compound & space group & theory & result \\
\hline
cubic Rb2KFeF6 & - & r²SCAN+U & effective density of valence states at 300 K 1.4e+21 per cm³; distance to the next valence band of its spin 0.00 eV; distance to the valence top of the other spin 1.02 eV \\
Sc3MgHf & P21/m & r2SCAN & states at the Fermi level 1.01 per eV per atom \\
Mo2Rh3Zn intermetallic & P4/mmm, tetragonal & r2SCAN & volume 14.1 Å³ per atom \\
yttrium vanadium fluoride YVF7 & P21/c, monoclinic & r²SCAN+U & effective density of valence states at 300 K 7.2e+20 per cm³; distance to the next valence band of its spin 0.00 eV; distance to the valence top of the other spin 2.26 eV \\
Na2NpSbSe4 & P2/m, monoclinic & HSE06 & calculated band gap 1.42 eV \\
potassium ruthenium hydride K3RuH7 & Fmm2, orthorhombic & r2SCAN & mean Bader charge (K) 0.81 e; mean Bader charge (Ru) 0.42 e; mean Bader charge (H) -0.40 e \\
AgIrBr4 & C2/m & r²SCAN+rVV10 & energy of formation -0.37 eV per atom \\
CdZn4O5 & I-4m2 & r2SCAN & bulk modulus 140 GPa \\